Calculated properties

Crystal	System	Theory	Remark	Result
amorphous GaZnO_x (Ga/Zn = 1/2)	O atom (bonded to 4 Zn; 3.56 Å from the defect) at interstitial H (charge -1; as a hydroxyl; nearest metals Zn at 2.4 Å, Zn at 2.5 Å, Ga at 2.6 Å, Zn at 2.7 Å and Ga at 3.2 Å)	HSE06 on r²SCAN geometries	such values missed their lab check; a learned potential made the glass; the structure isn't a minimum in HSE06; metals trap two of the electrons, and in HSE06 such forms are almost never as stable as charge +1; includes a lasting rearrangement of the glass	¹⁷O quadrupolar coupling constant C_Q -1.76 MHz
amorphous In-Ga-Zn-O (In:Ga:Zn = 1:1:4)	O atom (bonded to 2 In and 2 Zn at 1.92 to 2.20 Å), defect-free, quenched sample 6	HSE06 on r²SCAN geometries	such values missed their lab check; a learned potential made the glass	¹⁷O quadrupolar coupling constant C_Q 1.28 MHz
amorphous Ga-Zn oxide (Ga:Zn = 5:1)	O atom (bonded to 2 Ga and 1 Zn at 1.81 to 2.00 Å) (the lower in coupling of 2 such), defect-free, quenched sample 8	HSE06 on r²SCAN geometries	such values missed their lab check; a learned potential made the glass	¹⁷O quadrupolar coupling constant C_Q -2.95 MHz
amorphous InZnO_x (In/Zn = 1/1)	O atom (bonded to 2 In and 1 Zn; 3.41 Å from the defect) at an O vacancy with one H 2.0 Å away (charge -1; as H on metal; the missing O was bonded to 1 In and 3 Zn; the metals nearest to the vacant site are In at 1.6 Å, Zn at 1.9 Å, Zn at 2.1 Å, Zn at 2.6 Å and Zn at 3.3 Å)	HSE06 on r²SCAN geometries	such values missed their lab check; a learned potential made the glass; it may ionize in a larger cell; metals trap two of the electrons, and in HSE06 such forms are almost never as stable as charge +1	¹⁷O quadrupolar coupling constant C_Q 5.70 MHz
amorphous In-Ga-Zn oxide (In:Ga:Zn = 2:1:3)	O atom (neighbours Zn at 1.99 Å (which has 4 O), In at 2.12 Å (4 O), In at 2.19 Å (6 O), In at 2.29 Å (5 O); 2.43 Å from the defect) at an O vacancy holding one H (charge +1; as H on metal; the missing O was bonded to 4 In; nearest metals In at 2.1 Å, In at 2.2 Å, In at 2.4 Å, In at 2.7 Å and Zn at 3.0 Å)	HSE06 on r²SCAN geometries	such values missed their lab check; a learned potential made the glass; the sign means little, as η is near 1	¹⁷O quadrupolar coupling constant C_Q -2.16 MHz; η_Q 0.89
amorphous InGaO_x (In/Ga = 1/2)	O atom (bonded to 1 In and 2 Ga; to 2 In and 2 Ga without the defect; 2.13 Å from the defect) at an O vacancy (charge 0; the missing O was bonded to 1 In and 2 Ga; nearest metals In at 1.6 Å, Ga at 1.7 Å, Ga at 2.4 Å, Ga at 3.2 Å and Ga at 3.7 Å)	HSE06 on r²SCAN geometries	such values missed their lab check; a learned potential made the glass	¹⁷O quadrupolar coupling constant C_Q 6.33 MHz
amorphous InZnO_x (In/Zn = 5/1)	O atom (bonded to 3 In; 1.82 Å from the defect) at interstitial H (charge -1; as a hydroxyl; nearest metals In at 2.5 Å, In at 2.6 Å, In at 2.6 Å, In at 2.8 Å and In at 2.9 Å)	r2SCAN	such values missed their lab check; a learned potential made the glass; it may ionize in a larger cell; metals trap two of the electrons, and in HSE06 such forms are almost never as stable as charge +1	¹⁷O quadrupolar coupling constant C_Q 3.69 MHz; η_Q 0.22
amorphous In-Ga-Zn oxide (In:Ga:Zn = 1:3:6)	O atom (bonded to 1 In and 3 Zn at 1.93 to 2.19 Å), defect-free, quenched sample 8	r2SCAN	such values missed their lab check; a learned potential made the glass	¹⁷O quadrupolar coupling constant C_Q 1.74 MHz; η_Q 0.67
amorphous InGaO_x (In/Ga = 1/5)	O atom (bonded to 1 In and 2 Ga; 3.99 Å from the defect) (the higher in coupling of 2 such) at interstitial H (charge +1; as a hydroxyl; nearest metals Ga at 2.4 Å, Ga at 2.6 Å, Ga at 2.7 Å, In at 2.8 Å and In at 2.9 Å)	r2SCAN	such values missed their lab check; a learned potential made the glass	¹⁷O quadrupolar coupling constant C_Q 5.51 MHz; η_Q 0.25
amorphous InZnO_x (In/Zn = 1/5)	O atom (bonded to 2 In and 2 Zn; 3.71 Å from the defect) at an O vacancy (charge 0; the missing O was bonded to 2 In and 2 Zn; nearest metals Zn at 1.7 Å, In at 1.9 Å, In at 2.3 Å, Zn at 2.3 Å and Zn at 2.9 Å)	r2SCAN	such values missed their lab check; a learned potential made the glass; it may ionize in a larger cell	¹⁷O quadrupolar coupling constant C_Q -2.63 MHz; η_Q 0.46
amorphous InZnO_x (In/Zn = 2/1)	O atom (bonded to 4 In at 2.08 to 2.32 Å), defect-free, quenched sample 4	HSE06 on r²SCAN geometries	such values missed their lab check; a learned potential made the glass	¹⁷O quadrupolar coupling constant C_Q 3.66 MHz
amorphous InGaO_x (In/Ga = 2/1)	O atom (bonded to 1 In and 2 Ga; 3.12 Å from the defect) at an O vacancy holding one H (charge -1; as H on metal; the missing O was bonded to 1 In and 2 Ga; nearest metals Ga at 1.7 Å, Ga at 1.9 Å, In at 1.9 Å, In at 3.2 Å and In at 3.3 Å)	LAK on r²SCAN geometries	such values missed their lab check; a learned potential made the glass; it may ionize in a larger cell; metals trap two of the electrons, and in HSE06 such forms are almost never as stable as charge +1	¹⁷O quadrupolar coupling constant C_Q 4.84 MHz